Relaxed structures from a DFT study of interstitial O near the interface of amorphous La2O3 on amorphous SiO2

They can include metastable forms and reference structures, such as a clean host or a free molecule. Learned potentials proposed many of the starting structures, and made any amorphous part.

A periodic cell (La36O125Si35, charge +1, net moment 1 μB), relaxed in HSE06:
196
Lattice="11 0 0 0 11 0 0 0 26.0342" pbc="T T T"
Si 1.403 3.81 0.049
O 4.619 5.724 0.045
La 4.88 10.425 0.079
O 0.94 8.069 0.334
O 5.701 8.088 0.274
La 1.321 0.808 0.481
O 7.39 10.808 0.54
O 9.942 0.423 0.831
La 8.677 2.921 0.754
O 2.727 3.242 0.849
La 10.44 6.194 0.785
O 0.093 3.364 0.882
O 3.009 10.439 1.147
La 2.841 6.971 1.364
O 6.138 3.222 1.528
O 8.807 4.969 2.145
La 7.25 9.013 2.42
O 5.398 10.561 2.449
O 0.94 6.057 2.542
La 6.498 5.271 2.743
O 8.609 2.047 2.839
O 9.534 8.585 2.828
O 1.285 0.909 2.913
O 4.108 5.634 2.915
La 10.049 0.034 3.317
La 2.728 3.713 3.336
O 2.75 8.257 3.353
La 6.361 1.502 3.482
La 3.117 10.63 3.48
O 6.48 7.435 3.9
O 4.05 2.043 3.989
La 0.282 7.615 4.125
La 9.655 3.895 4.171
O 7.85 10.413 4.37
O 6.958 4.013 4.548
La 4.047 7.03 4.844
O 0.973 3.626 4.857
O 0.528 9.858 4.934
O 10.039 1.653 5.086
O 3.547 4.808 5.602
O 10.035 5.763 5.632
O 6.222 1.41 5.914
La 1.157 1.489 5.87
La 7.525 8.62 5.926
O 1.85 7.327 6.013
La 5.386 3.581 6.238
O 5.128 8.826 6.188
O 2.964 10.92 6.286
La 8.42 1.079 6.527
La 1.378 5.124 6.709
O 5.517 7.586 6.853
La 1.461 9.365 7.037
O 8.666 3.166 7.615
O 7.381 10.308 7.632
La 4.978 10.834 7.617
O 10.69 0.05 7.685
La 8.796 5.687 7.719
O 8.943 7.983 7.706
O 1.387 2.837 7.764
O 6.216 4.968 8.111
O 4.987 2.127 8.346
O 10.875 5.317 8.606
O 3.191 9.124 8.67
O 2.847 5.424 8.88
La 4.681 6.832 9.126
La 9.347 9.821 9.114
La 10.504 2.936 9.235
La 6.98 3.084 9.311
La 3.095 3.008 9.354
O 5.038 9.309 9.786
O 8.887 1.38 10.008
O 8.566 4.596 10.186
La 1.153 6.117 10.448
O 0.251 8.696 10.534
O 1.129 3.726 10.748
O 2.526 1.164 10.789
La 2.717 9.797 10.931
O 6.091 6.665 11.131
O 3.183 7.269 11.193
O 8.456 9.797 11.376
O 4.144 3.774 11.505
O 6.497 2.361 11.581
La 6.341 8.874 11.733
La 8.527 1.159 12.184
La 8.016 5.382 12.171
Si 5.356 3.144 12.401
La 1.985 2.581 12.532
O 4.733 10.485 12.469
O 10.676 6.298 12.649
La 10.262 8.783 12.646
La 4.231 6.087 12.84
O 0.035 1.469 13.018
O 1.543 9.698 13.103
O 8.829 3.37 13.214
O 5.974 4.43 13.154
O 1.936 5.038 13.22
O 8.161 7.639 13.346
O 4.565 2.057 13.371
Si 4.688 0.456 13.735
Si 0.566 5.63 13.84
O 5.68 7.714 13.885
O 9.496 10.705 13.959
Si 10.585 0.79 14.431
O 3.292 0.22 14.529
O 6.063 0.304 14.613
Si 7.126 7.753 14.603
Si 2.023 10.196 14.551
Si 9.434 3.491 14.697
O 10.717 4.504 14.656
O 0.947 6.821 14.932
O 0.824 0.078 15.231
O 9.919 2.042 15.27
O 3.516 6.354 15.437
O 2.487 8.89 15.401
O 7.348 9.145 15.408
O 8.256 4.087 15.655
O 7.429 6.57 15.671
Si 2.214 7.353 15.777
Si 6.677 10.514 15.908
O 5.643 4.769 16.177
Si 7.243 5.129 16.36
Si 4.229 5.404 16.613
O 7.774 0.398 16.701
O 5.427 10.214 16.886
O 3.117 4.282 16.959
O 2.082 7.307 17.388
O 0.975 2.858 17.741
O 7.623 5.146 17.945
O 4.476 6.388 17.868
Si 8.276 1.133 18.048
O 9.885 1.315 18.119
O 7.567 2.579 18.195
Si 2.384 3.508 18.181
Si 3.334 7.403 18.433
Si 5.186 9.854 18.436
O 3.918 8.881 18.545
O 3.414 2.354 18.627
Si 10.757 2.521 18.763
O 9.771 3.805 18.916
Si 8.152 3.93 18.881
O 6.54 9.142 19.016
O 4.84 0.205 19.253
O 7.861 0.324 19.373
O 1.971 4.514 19.389
Si 3.768 1.279 19.777
O 2.877 6.904 19.87
Si 7.605 9.876 20.001
O 0.373 2.139 20.221
O 9.052 9.177 20.238
O 2.43 0.506 20.25
O 7.626 4.065 20.399
Si 2.506 5.495 20.552
O 4.398 2.128 21.005
Si 1.11 0.968 21.077
O 3.824 4.772 21.125
O 0.348 8.182 21.21
O 0.049 10.769 21.167
Si 10.266 9.375 21.318
O 6.801 10.032 21.385
O 1.483 5.903 21.748
Si 4.397 3.482 21.88
Si 7.453 3.818 21.977
Si 1.349 7.454 22.258
O 2.875 8.058 22.272
O 5.88 3.827 22.363
O 1.659 1.475 22.518
O 8.036 2.382 22.484
O 8.118 5.036 22.785
O 9.564 9.365 22.763
Si 6.325 10.022 22.893
O 3.526 3.247 23.229
O 4.774 9.638 23.155
O 6.435 0.497 23.537
Si 3.878 8.321 23.491
O 7.195 8.957 23.737
Si 2.482 2.092 23.775
O 0.832 7.727 23.76
Si 7.57 1.63 23.855
O 4.898 7.132 23.857
Si 8.779 8.666 23.959
O 9.051 7.094 24.078
Si 8.322 5.649 24.262
O 8.819 0.866 24.573
O 1.374 2.864 24.7
O 3.385 1.23 24.8
O 0.957 10.268 24.813
O 6.955 2.656 24.907
O 3.041 8.621 24.863
O 6.913 5.961 25.026
Si 1.335 8.752 24.973
O 9.214 4.79 25.244
Si 5.553 6.802 25.328
O 9.186 9.306 25.381
La 4.877 3.445 25.73
O 1.483 5.38 25.855
Si 8.835 10.827 25.868

A periodic cell (La72O249Si70, charge +2), relaxed in HSE06:
391
Lattice="11 11 0 -11 11 0 0 0 26.0342" pbc="T T T"
O 4.515 5.828 0.009
La -6.012 10.432 0.041
La 4.821 10.544 0.007
Si 1.391 14.881 0.047
O 4.599 16.765 0.027
Si 1.352 3.861 0.101
O 5.622 8.173 0.235
O -5.3 8.112 0.277
O 0.967 8.213 0.282
O 0.957 19.148 0.338
O 7.386 10.878 0.464
La -9.649 11.824 0.483
La 1.291 11.872 0.464
O -3.584 10.772 0.604
La -2.269 3.027 0.804
O 2.729 3.313 0.847
O 9.946 11.429 0.827
La -2.239 13.964 0.794
O 0.117 14.254 0.823
La -0.607 6.488 0.922
O -1.045 11.413 0.892
O 2.735 14.379 0.87
La -0.672 17.4 0.881
O 0.135 3.217 0.952
O 2.944 10.447 1.113
O -7.883 10.507 1.079
La 2.807 17.952 1.349
La 2.877 7.301 1.418
O -5.043 14.338 1.523
O 6.19 14.326 1.543
O -2.161 15.886 2.231
O -2.158 4.995 2.263
La 7.194 9.098 2.256
O 5.354 10.756 2.314
O -5.54 10.611 2.493
O 0.951 17.042 2.521
O -1.577 19.178 2.542
O 1.035 6.327 2.614
O -1.453 8.33 2.611
La -3.714 9.04 2.622
La -4.51 16.427 2.589
La -4.518 5.338 2.799
O 4.165 5.885 2.909
O -2.496 13.046 2.898
O 8.64 13.056 2.904
O -9.749 11.597 2.981
O 1.25 11.998 2.978
O 4.088 16.703 2.971
La 2.747 4.107 3.246
La 10.002 11.064 3.286
La -4.771 12.731 3.321
O 3.057 8.479 3.408
La -7.76 10.535 3.409
La -0.912 11.052 3.356
La 2.647 14.857 3.381
O 2.645 19.279 3.375
La 3.167 10.774 3.462
La 6.385 12.568 3.455
O 6.51 7.496 3.776
O -4.651 7.493 4.062
O 7.806 10.377 4.115
O 4.05 13.241 4.074
La 0.215 18.53 4.121
O -7.258 13.249 4.197
La -1.399 3.897 4.288
La 0.101 7.552 4.286
La -1.635 14.935 4.35
O -4.206 15.153 4.411
O -4.029 4.027 4.535
O -2.953 10.119 4.583
O 1.006 3.89 4.744
La 4.235 7.206 4.904
O 0.472 9.81 4.917
O -0.678 1.655 5.046
La -7.031 7.148 4.955
O 0.835 14.833 4.952
O -0.963 12.647 5.087
O -0.639 20.455 5.225
La 1.582 1.72 5.502
La 8.066 8.269 5.513
O -1.581 17.16 5.546
O 3.615 5 5.578
O -4.635 12.583 5.59
O -1.058 5.853 5.67
O 3.562 15.95 5.668
La 1.141 12.615 5.829
O -8.261 10.611 5.878
O 6.354 12.331 5.855
O 1.691 18.382 6.035
O 1.872 7.401 6.067
La -3.61 8.423 6.211
O 3.001 10.953 6.155
La -5.671 14.58 6.171
La 5.406 14.59 6.217
O 5.746 8.738 6.361
La 8.662 11.819 6.406
La -2.672 11.946 6.444
La 1.479 5.182 6.749
O 5.909 7.371 6.839
La 1.471 16.196 6.847
O -5.829 8.172 6.881
La 1.508 9.466 6.968
La 1.102 20.49 7.04
La 5.171 10.926 7.386
O -2.179 2.922 7.528
O -2.357 14.196 7.494
O 1.672 2.785 7.586
O -3.688 10.256 7.643
O -0.249 10.961 7.662
La -6.249 10.399 7.794
O 1.386 13.867 7.757
O -4.703 5.062 7.88
La -2.216 5.504 7.872
O 10.545 11.224 7.899
La -2.369 16.832 7.899
O -2.274 19.164 7.854
O -2.238 7.831 8.014
O -5.947 12.905 8.239
O 4.961 13.157 8.236
O -4.881 15.855 8.196
O 7.372 11.186 8.327
O -0.034 5.157 8.616
O -0.177 16.417 8.578
O 3.518 9.059 8.683
O -8.335 9.788 8.661
O 2.922 5.351 8.852
O 2.887 16.402 8.853
La -0.298 2.621 9.039
La -6.143 6.729 9.02
La 4.766 6.697 9.062
La -1.616 9.81 9.144
La 7.166 13.535 9.218
La -4.008 13.912 9.218
La -0.54 14.014 9.171
La 9.227 9.94 9.339
La -7.758 13.878 9.323
La 3.106 13.969 9.354
O 4.69 9.363 9.505
O -5.905 9.115 9.794
O -2.084 12.384 9.977
O -2.544 4.424 10.069
O -2.455 15.571 10.12
O 9.148 12.376 10.29
La 1.218 5.891 10.455
O 0.302 8.863 10.538
La 1.138 17.15 10.49
O 1.221 3.583 10.66
O 1.097 14.725 10.717
O 0.084 19.573 10.653
O 2.488 12.131 10.778
O -8.331 12.162 10.838
La -8.212 9.758 10.898
La 2.574 9.783 10.937
O -4.91 6.573 11.085
O 6.156 6.716 11.076
O 3.216 7.239 11.167
O 3.135 18.244 11.178
O -2.49 9.82 11.387
O 6.501 13.29 11.535
O -4.441 13.406 11.547
O 4.122 14.728 11.472
O -6.804 14.803 11.475
O 8.361 9.837 11.564
La -4.63 8.843 11.655
La 6.329 8.849 11.816
La -3.023 5.29 12.028
La -2.952 16.353 12.134
La -2.431 12.157 12.176
Si 5.357 14.096 12.335
O 4.682 10.439 12.427
O -6.129 10.516 12.438
La 8.572 12.192 12.391
Si -5.593 14.173 12.371
La 2.048 2.526 12.518
La 1.963 13.59 12.507
O -0.311 6.273 12.586
La -0.75 8.763 12.66
O -0.352 17.246 12.674
La 4.223 6.077 12.819
La 4.252 17.062 12.783
La -0.727 19.755 12.756
O 0.037 12.468 13.04
O 0.092 1.502 13.107
O 1.935 5.03 13.138
O -9.465 9.738 13.113
O 1.534 9.695 13.116
O 5.978 15.373 13.095
O -4.989 15.464 13.132
O -2.142 14.38 13.232
O 1.934 16.023 13.207
O -2.157 3.419 13.271
O -2.817 7.586 13.316
O 4.563 13.02 13.317
O -6.366 13.081 13.343
O -2.865 18.599 13.369
Si 4.675 11.427 13.687
Si -6.233 11.477 13.703
Si 0.578 5.633 13.788
O -5.311 7.673 13.833
O 5.672 7.722 13.909
Si 0.574 16.61 13.851
O -1.489 10.694 13.974
O 9.587 10.716 14.086
Si -0.329 0.823 14.523
Si -8.925 10.219 14.542
O -7.643 11.223 14.468
O 3.3 11.216 14.52
O 6.067 11.257 14.545
Si -0.409 11.785 14.453
Si -3.869 7.734 14.555
Si 7.12 7.741 14.637
Si 2.03 10.198 14.559
O -4.892 11.358 14.635
Si -1.527 3.54 14.743
O -0.24 4.544 14.674
Si -1.548 14.494 14.722
O -0.249 15.488 14.702
O 0.983 6.849 14.847
O 0.967 17.839 14.901
O 0.836 11.076 15.249
O -1.04 2.089 15.317
O -3.66 9.148 15.339
O -10.067 11.125 15.297
O -1.081 13.037 15.29
O 3.526 6.339 15.404
O -8.461 8.896 15.371
O 2.519 8.893 15.393
O 7.363 9.15 15.413
O 3.533 17.35 15.41
O -2.698 4.124 15.715
O -3.577 6.597 15.677
Si 2.231 7.352 15.737
O -2.723 15.107 15.675
O -3.586 17.586 15.731
Si 2.243 18.364 15.745
Si -4.283 10.518 15.895
Si 6.688 10.531 15.879
O -5.346 15.759 16.182
O 5.66 15.774 16.171
Si -3.746 5.161 16.374
Si -3.751 16.128 16.39
Si 4.242 5.411 16.598
O 7.764 11.478 16.631
Si 4.244 16.413 16.596
O -3.166 11.379 16.694
O -5.515 10.228 16.9
O 5.456 10.248 16.882
O 3.128 4.3 16.96
O 3.126 15.299 16.953
O 2.084 7.298 17.347
O 2.096 18.319 17.357
O 0.98 2.892 17.722
O 0.973 13.895 17.75
O 4.49 6.424 17.831
O 4.487 17.407 17.846
O -3.393 5.193 17.966
Si -2.701 12.143 18.038
Si 8.271 12.183 17.997
O -3.389 16.143 17.98
O -1.121 1.359 18.081
O -1.095 12.331 18.14
Si 2.387 3.531 18.178
O -3.417 13.587 18.184
O 7.564 13.623 18.208
Si 2.389 14.537 18.179
Si 3.336 7.431 18.388
Si -5.807 9.876 18.442
Si 5.186 9.881 18.427
Si 3.343 18.423 18.405
O -7.079 8.905 18.509
O 3.905 8.916 18.489
O -7.593 13.369 18.625
O 3.415 13.378 18.624
Si -0.247 2.56 18.732
Si -0.234 13.547 18.781
O -1.22 3.852 18.878
Si -2.838 3.977 18.884
Si -2.853 14.926 18.912
O 6.513 9.15 19.046
O -1.234 14.817 18.951
O -4.479 9.161 19.076
O 4.843 11.231 19.245
O -6.177 11.223 19.258
O 7.858 11.327 19.287
O 1.981 4.537 19.389
O -3.149 11.352 19.36
O 1.986 15.545 19.389
O 2.883 6.941 19.829
Si -7.241 12.304 19.784
Si 3.787 12.316 19.778
O 2.888 17.937 19.848
Si -3.398 9.921 20.019
Si 7.611 9.911 19.976
O 0.356 2.174 20.193
O -1.948 9.226 20.241
O 9.054 9.205 20.213
O 0.396 13.171 20.235
O -8.579 11.548 20.28
O 2.458 11.542 20.272
O -3.313 4.126 20.418
O -3.382 15.04 20.437
Si 2.531 5.537 20.529
Si 2.519 16.535 20.545
O -6.603 13.167 21.001
O 4.439 13.179 20.987
O 3.872 4.829 21.076
Si -9.916 12.019 21.075
Si 1.135 12.005 21.092
O 3.837 15.816 21.125
O 0.335 8.211 21.177
O 0.075 10.803 21.183
O 0.359 19.226 21.193
O 0.03 21.812 21.158
Si -0.73 9.418 21.314
Si -0.736 20.408 21.298
O -4.166 10.137 21.418
O 6.858 10.157 21.375
O 1.523 5.955 21.735
O 1.494 16.948 21.738
Si -6.615 14.529 21.861
Si 4.439 14.531 21.866
Si -3.503 3.862 21.991
Si -3.562 14.82 22.022
Si 1.361 7.513 22.218
O 2.873 8.149 22.203
Si 1.355 18.5 22.247
O 5.917 14.901 22.345
O 2.885 19.098 22.257
O -5.14 14.834 22.407
O 1.691 12.527 22.526
O -9.409 12.558 22.518
O 8.044 13.405 22.471
O -2.981 13.391 22.551
O -1.44 20.382 22.739
O -1.432 9.41 22.758
O -2.903 16.033 22.844
O -2.809 5.023 22.854
Si -4.666 10.074 22.914
Si 6.341 10.109 22.868
O -6.216 9.677 23.148
O 4.782 9.726 23.063
O -7.545 14.347 23.176
O 3.591 14.278 23.226
Si 3.876 8.424 23.416
Si -7.116 8.358 23.478
O -4.576 11.523 23.628
O 6.439 11.564 23.564
O 0.853 7.812 23.72
O 7.182 9.018 23.709
O 0.834 18.783 23.748
O -6.089 7.174 23.846
O 4.87 7.22 23.804
O -3.796 9.006 23.754
Si -8.579 13.195 23.761
Si 2.514 13.158 23.773
Si -3.437 12.66 23.936
Si 7.597 12.685 23.863
Si -2.24 19.706 23.936
Si -2.21 8.707 23.955
O -1.949 7.138 24.061
O -1.998 18.132 24.071
Si -2.648 5.691 24.314
Si -2.731 16.699 24.305
O 8.864 11.911 24.535
O 1.34 2.982 24.702
O 0.939 10.384 24.745
O -2.183 11.899 24.651
O 1.426 13.958 24.681
O -7.952 8.654 24.846
O 3.045 8.768 24.781
O -10.025 10.322 24.803
O -7.648 12.346 24.767
O 3.397 12.293 24.821
Si 1.341 8.872 24.906
O 7.012 13.724 24.921
O -4.092 5.987 25.024
O -4.045 13.686 24.991
O -4.161 17.026 25.033
Si 1.348 19.803 24.962
Si -5.446 6.839 25.322
Si 5.473 6.881 25.294
O -1.761 4.921 25.374
O -1.777 9.331 25.377
O 9.182 9.349 25.353
O -1.863 15.893 25.353
La -6.198 14.537 25.641
Si 8.848 10.881 25.829
La 4.913 14.503 25.753
Si -2.151 10.825 25.92
O 1.374 16.451 25.879
O 1.35 5.439 26.017

A periodic cell (La72O249Si70, charge +1, net moment 1 μB), relaxed in HSE06:
391
Lattice="11 11 0 -11 11 0 0 0 26.0342" pbc="T T T"
O 4.575 16.768 0.025
Si 1.33 3.867 0.074
La -6.039 10.416 0.093
La 4.857 10.459 0.083
Si 1.38 14.885 0.068
O -5.283 8.098 0.279
O 5.668 8.106 0.259
O 0.969 8.169 0.308
O 0.979 19.178 0.346
O 7.391 10.822 0.545
La -9.659 11.853 0.48
La 1.326 11.879 0.471
O -3.572 10.792 0.612
La -2.311 2.996 0.772
O 2.708 3.341 0.83
O 9.959 11.41 0.821
La -2.253 13.988 0.76
O 0.1 3.242 0.916
La -0.687 6.465 0.894
O -1.015 11.402 0.858
O 0.121 14.25 0.859
O 2.73 14.355 0.865
La -0.658 17.448 0.899
O -7.919 10.534 1.108
O 2.985 10.472 1.135
La 2.796 6.981 1.336
La 2.812 17.993 1.413
O -4.921 14.272 1.53
O 6.125 14.269 1.554
O -2.23 4.989 2.191
O -2.169 15.935 2.193
La 7.23 9.006 2.382
O 5.356 10.607 2.433
O -5.553 10.546 2.477
O 0.899 6.121 2.568
O -1.44 8.292 2.579
La -3.709 8.973 2.559
O 0.913 17.124 2.584
O -1.524 19.259 2.552
La -4.481 16.33 2.717
La -4.539 5.283 2.835
O -2.386 13.034 2.84
O 8.594 13.048 2.846
O 4.123 5.679 2.866
O 1.308 11.949 2.945
O -9.718 11.845 2.986
O 4.1 16.698 2.969
La 2.769 3.783 3.303
O 2.781 8.268 3.335
La -0.901 11.044 3.318
La 10.03 11.056 3.278
O -8.229 8.304 3.385
La -4.65 12.587 3.365
La 2.707 14.809 3.365
La -7.791 10.616 3.462
La 3.077 10.574 3.481
La 6.354 12.515 3.461
O 6.461 7.467 3.902
O -6.964 13.103 4.039
O -4.595 7.462 4.065
O 4.15 13.298 4.121
La -1.337 3.914 4.171
La 0.239 7.566 4.192
La -1.419 14.878 4.242
La 0.134 18.55 4.213
O 7.873 10.337 4.272
O -2.984 10.174 4.464
O -4.065 15.098 4.508
O -3.994 4.012 4.588
O 1.015 3.65 4.813
La 4.07 7.032 4.828
O 0.58 9.831 4.846
O 0.949 14.669 4.894
O -0.889 1.677 5.035
La -7.014 7.141 4.967
O 0.104 20.765 4.993
O -0.929 12.605 5.063
O 3.579 4.82 5.549
O -0.928 5.764 5.64
O 3.547 15.927 5.649
O -1.066 16.808 5.622
La 1.263 1.503 5.697
O -4.61 12.491 5.674
La 7.523 8.597 5.922
O 6.253 12.36 5.887
La 1.178 12.519 5.867
O 1.875 7.301 6.024
O -8.076 10.663 5.979
La -3.605 8.505 6.149
O 1.76 18.367 6.068
O 5.136 8.788 6.229
O 3.005 10.928 6.191
La -5.627 14.502 6.186
La 5.338 14.521 6.178
La -2.587 11.974 6.485
La 8.485 12.037 6.473
La 1.449 5.082 6.719
La 1.391 16.149 6.757
O 5.534 7.533 6.856
O -5.789 8.181 6.883
La 1.519 9.377 7.002
La 1.249 20.428 7.054
O -2.267 3.082 7.623
O -3.649 10.279 7.647
O 7.377 10.308 7.609
La 5.004 10.843 7.595
O -2.298 14.116 7.558
O 1.537 2.73 7.664
La -6.203 10.489 7.723
O -0.234 10.98 7.651
O -2.119 18.958 7.727
La -2.141 5.599 7.777
O 10.531 11.219 7.797
O 1.413 13.839 7.765
La -2.252 16.655 7.755
O -2.123 7.901 7.854
O -4.717 5.005 8.038
O -4.794 15.869 8.116
O -5.977 12.96 8.259
O 4.995 13.15 8.314
O -0.056 5.166 8.596
O 3.209 9.194 8.64
O -0.141 16.305 8.599
O -8.252 9.888 8.685
O 2.874 16.441 8.846
O 2.888 5.334 8.865
La -6.176 6.793 9.04
La -0.396 2.675 9.105
La 4.696 6.774 9.125
La -1.592 9.819 9.142
La 9.247 9.791 9.161
La -4.007 13.949 9.239
La -0.489 13.941 9.224
La -7.816 13.882 9.343
La 7.027 14.059 9.294
La 3.112 14.033 9.358
O -5.862 9.138 9.81
O 5.062 9.28 9.762
O -2.077 12.347 9.998
O 8.861 12.39 10.055
O -2.441 15.528 10.137
O -2.485 4.634 10.152
La 1.191 5.926 10.449
La 1.137 17.152 10.439
O 0.283 8.823 10.531
O -0.007 19.512 10.499
O 1.156 3.596 10.692
O 1.13 14.736 10.739
O 2.522 12.171 10.776
La -8.101 9.811 10.899
La 2.666 9.797 10.895
O -8.331 12.197 10.9
O -4.909 6.586 11.117
O 6.1 6.652 11.115
O 3.188 7.218 11.146
O 3.153 18.282 11.142
O -2.473 9.809 11.383
O 8.385 9.823 11.404
O -6.833 14.798 11.491
O 4.133 14.785 11.507
O -4.474 13.392 11.551
O 6.491 13.391 11.565
La -4.602 8.852 11.662
La 6.305 8.872 11.737
La -2.975 16.357 12.115
La -3.003 5.376 12.156
La -2.455 12.154 12.181
La 8.505 12.172 12.22
O -6.107 10.535 12.434
Si -5.617 14.168 12.379
Si 5.348 14.158 12.4
O 4.704 10.482 12.462
La 1.981 13.592 12.518
La 2.012 2.556 12.552
O -0.326 6.29 12.613
La -0.71 8.786 12.644
La -0.763 19.753 12.635
O -0.326 17.271 12.655
La 4.242 6.083 12.815
La 4.234 17.105 12.781
O 0.019 1.477 12.991
O -9.479 9.688 13.042
O 0.033 12.477 13.024
O 1.556 9.715 13.103
O -5.001 15.449 13.142
O -2.183 3.382 13.23
O 1.925 5.043 13.154
O -2.165 14.376 13.223
O 5.957 15.43 13.175
O 1.947 16.034 13.224
O -2.807 7.628 13.349
O -2.849 18.608 13.344
O -6.387 13.088 13.368
O 4.56 13.056 13.356
Si -6.257 11.482 13.705
Si 4.682 11.458 13.722
Si 0.566 5.634 13.803
Si 0.576 16.622 13.841
O -5.306 7.7 13.855
O 5.672 7.714 13.895
O -1.496 10.708 13.97
O 9.501 10.71 13.971
Si -0.403 0.798 14.411
O -7.694 11.213 14.415
Si -0.411 11.797 14.439
Si -8.97 10.195 14.473
O 3.305 11.229 14.55
O -0.266 4.514 14.642
Si 7.125 7.749 14.602
Si -3.868 7.759 14.581
Si 2.033 10.209 14.551
O 6.071 11.305 14.584
Si -1.553 3.504 14.7
O -4.936 11.352 14.66
Si -1.556 14.5 14.704
O -0.263 15.498 14.672
O 0.963 6.829 14.887
O 0.957 17.825 14.923
O -10.139 11.098 15.184
O 0.833 11.087 15.236
O -1.054 2.056 15.262
O -8.492 8.901 15.339
O -1.079 13.048 15.28
O 3.52 6.351 15.414
O 2.497 8.895 15.391
O -3.664 9.158 15.386
O 7.356 9.155 15.389
O 3.533 17.37 15.423
O -2.717 4.11 15.674
O -3.57 6.593 15.675
Si 2.222 7.356 15.748
O -2.726 15.109 15.669
O -3.572 17.595 15.703
Si 2.232 18.372 15.746
Si -4.304 10.529 15.916
Si 6.698 10.532 15.882
O -5.343 15.778 16.179
O 5.657 15.783 16.192
Si -3.744 5.152 16.363
Si -3.745 16.145 16.373
Si 4.245 5.423 16.599
O 7.795 11.443 16.649
Si 4.242 16.431 16.605
O -3.182 11.404 16.689
O -5.526 10.236 16.93
O 5.469 10.246 16.89
O 3.137 4.303 16.962
O 3.123 15.318 16.966
O 2.084 7.31 17.36
O 2.096 18.355 17.36
O 0.999 2.885 17.728
O 0.975 13.902 17.747
O 4.489 6.426 17.841
O 4.482 17.425 17.857
O -3.369 5.179 17.951
Si -2.703 12.158 18.031
Si 8.293 12.168 18.003
O -3.381 16.16 17.965
O -1.099 1.348 18.088
O -1.096 12.343 18.127
Si 2.403 3.533 18.182
O -3.419 13.6 18.183
O 7.586 13.612 18.183
Si 2.389 14.544 18.183
Si 3.338 7.435 18.398
Si 5.192 9.884 18.432
Si 3.337 18.439 18.415
O -7.079 8.916 18.548
O 3.913 8.918 18.502
Si -5.802 9.881 18.473
O -7.571 13.376 18.631
O 3.412 13.378 18.618
Si -0.229 2.553 18.737
Si -0.234 13.555 18.774
O -1.206 3.843 18.879
Si -2.825 3.961 18.872
O -1.23 14.83 18.938
Si -2.849 14.942 18.898
O -4.472 9.162 19.097
O 6.521 9.161 19.055
O 4.839 11.235 19.248
O -6.157 11.232 19.287
O 7.871 11.339 19.309
O -3.138 11.354 19.35
O 1.991 4.538 19.392
O 1.982 15.539 19.402
O 2.882 6.945 19.838
Si -7.226 12.314 19.796
Si 3.779 12.318 19.776
O 2.865 17.94 19.848
Si -3.382 9.931 20.025
Si 7.612 9.921 19.992
O 0.37 2.176 20.202
O -1.936 9.23 20.245
O 9.055 9.212 20.23
O 0.386 13.174 20.23
O 2.449 11.549 20.274
O -8.567 11.551 20.272
O -3.316 4.09 20.403
O -3.376 15.053 20.422
Si 2.531 5.54 20.537
Si 2.513 16.538 20.552
O -6.601 13.179 21.016
O 4.425 13.185 20.983
O 3.87 4.837 21.093
Si -9.897 12.019 21.079
Si 1.127 12.014 21.097
O 3.841 15.829 21.123
O 0.345 8.217 21.196
O 0.071 10.81 21.193
O 0.345 19.223 21.216
O 0.049 21.813 21.157
Si -0.723 9.42 21.326
Si -0.734 20.419 21.313
O -4.137 10.168 21.425
O 6.847 10.161 21.384
O 1.511 5.949 21.736
O 1.49 16.948 21.749
Si -6.603 14.542 21.877
Si 4.429 14.536 21.864
Si -3.509 3.843 21.98
Si -3.546 14.813 22.006
Si 1.36 7.502 22.239
O 2.877 8.121 22.227
O 5.913 14.886 22.335
Si 1.351 18.499 22.263
O 2.878 19.098 22.258
O -5.121 14.852 22.394
O 1.675 12.544 22.529
O -9.374 12.555 22.516
O -2.983 13.365 22.509
O 8.042 13.393 22.485
O -2.823 5.026 22.819
O -1.432 9.404 22.766
O -2.853 16.003 22.829
O -1.443 20.425 22.752
Si -4.669 10.085 22.91
Si 6.322 10.109 22.876
O -6.219 9.681 23.102
O 4.768 9.716 23.072
O -7.521 14.349 23.198
O 3.573 14.293 23.219
Si 3.885 8.402 23.437
Si -7.115 8.372 23.471
O -4.589 11.53 23.631
O 6.408 11.566 23.565
O 0.852 7.793 23.741
O -3.806 9.009 23.747
O 7.178 9.033 23.72
O -6.097 7.186 23.847
O 4.91 7.218 23.802
Si -8.557 13.194 23.769
Si 2.501 13.173 23.78
O 0.846 18.786 23.767
Si -3.428 12.654 23.909
Si 7.572 12.674 23.872
Si -2.243 19.714 23.93
Si -2.223 8.702 23.956
O -1.993 18.14 23.999
O -1.973 7.13 24.056
Si -2.673 5.679 24.288
Si -2.684 16.694 24.279
O -2.183 11.881 24.624
O 8.812 11.886 24.576
O 1.335 2.965 24.69
O 1.413 13.986 24.683
O -7.938 8.693 24.842
O 3.058 8.712 24.812
O -10.024 10.34 24.79
O 0.966 10.352 24.771
O -7.633 12.349 24.784
O 3.386 12.306 24.82
Si 1.353 8.838 24.941
O -4.012 13.71 24.945
O 6.983 13.722 24.917
O -4.117 5.967 24.999
O -4.118 17.002 25.004
Si 1.361 19.826 24.967
O -1.784 4.892 25.33
Si -5.461 6.828 25.322
Si 5.516 6.844 25.284
O -1.792 15.92 25.328
O -1.796 9.319 25.382
O 9.177 9.322 25.363
La -6.152 14.48 25.696
La 4.879 14.495 25.749
O 1.33 5.442 25.937
Si -2.145 10.826 25.912
Si 8.834 10.845 25.866
O 1.373 16.459 25.941
O 4.54 5.765 25.974
